{"formula": "Y₂MoO₆(110) surface", "sg": "P4₂/mnm, no. 136", "case": "O termination above 2 O", "xc": "DFT (r2SCAN)", "surface energy [J/m2]": 0.86}
{"formula": "Mn3Co", "sg": "I4/mmm", "case": "(114) surface, ending in Mn3Co over Mn3Co", "xc": "DFT (r2SCAN)", "tensile surface stress averaged over directions [N/m]": 0.6}